Crystal	Symmetry	Method	Formation energy [eV per atom]
Ti4B2C2O	P6_3/mmc	r2SCAN	-1.47
TiNiGe	Pnma	r2SCAN	-0.70